DFT results

DFT-PBE gives Sr₂HfZrO₆ (I4/m, #87) (remark: doubtful: it includes the strain energy of another functional's geometry) a ΔH_mix relative to SrHfO₃ (I4/mcm) and SrZrO₃ (I4/mcm) of 0.214 meV/atom.